DFT results

[RPBE//rev-vdW-DF2] an adlayer of CHC on Co/Si-terminated CoSi2(110), 1.21 nm² cell (remark: not checked against measurements; the surface itself rearranges): mean formation energy per adsorbate (13.2 per nm², against CH4(g) and H2(g)) = 4.68 eV
[r²SCAN+rVV10] free-standing (010) slab of monoclinic (P21/c) ZrO2 with 6 cation layers, under +3% biaxial strain, clean surfaces (remark: not checked against measurements): spacing between cation layers 1 and 2 (counted from the surface, mean of both faces) = 2.386 Å, spacing between cation layers 2 and 3 (counted from the surface, mean of both faces) = 2.677 Å, spacing between cation layers 3 and 4 (counted from the surface, mean of both faces) = 2.566 Å
[HSE06 on r²SCAN geometries] amorphous oxide with a metal composition of In:Ga:Zn = 1:3:2, Ga atom (bonded to 4 O; 2.97 Å from the defect) at interstitial H (charge +1; as a hydroxyl; nearest metals Zn at 2.5 Å, In at 2.5 Å, Ga at 2.5 Å, Zn at 2.6 Å and In at 2.7 Å) (remark: such values missed their lab check; a learned potential made the glass): quadrupole coupling C_Q of ⁷¹Ga = 27.3 MHz
[r²SCAN + T-matrix and Boltzmann transport] beta-carborundum, Sn_C defect, neutral charge state (remark: this method missed its lab check; may not be converged in the phonon mesh; rough, as it's largely extrapolated to long waves): lattice thermal conductivity at 300 K (1e21 defects/cm³) = 58.0 W/(m K)